* wurtzite CdSe, vanadium on the cadmium site, chemical potentials referenced to the elemental phases: rev-vdW-DF2 with HSE06 band edges (remark: not checked against measurements) formation energy with Fermi level in mid gap 0.29 eV, most stable charge with Fermi level in mid gap 1 e
* zinc-blende GaSb (F-43m), interstitial Ag, with the pure elements as reservoirs: r2SCAN+rVV10 with HSE06 band edges (remark: an unsure finite-size correction; a lower state may be missing; not checked against measurements) formation energy with Fermi level in mid gap 1.48 eV, most stable charge with Fermi level in mid gap 1 e
* MgAl$_2$O$_4$ spinel, iridium on the magnesium site (Ir$_\text{Mg}$), chemical potentials referenced to the elemental phases: DFT-HSE06 (remark: a hybrid suits this metal reservoir poorly; not checked against measurements) formation energy with Fermi level in mid gap 8.50 eV, most stable charge with Fermi level in mid gap 0.00 e, formation energy with Fermi level at valence band top (charge +3) 2.28 eV, formation energy with Fermi level at valence band top (charge +2) 3.46 eV, formation energy with Fermi level at valence band top (charge +1) 5.50 eV, formation energy with Fermi level at valence band top (charge 0) 8.50 eV
* wurtzite InN (P63mc), Nb on In's site, with the pure elements as reservoirs: r2SCAN with HSE06 band edges (remark: an unsure finite-size correction; not checked against measurements) formation energy with Fermi level in mid gap -4.58 eV, most stable charge with Fermi level in mid gap 2 e